Calculated properties

According to PET-OMAD-S+D3(BJ) (machine-learned potential), WSSe (P-6m2) (ordering with P-6m2 symmetry, 35% of pairs unlike) has an energy relative to the ordered P63mc structure of 3.967 meV/atom.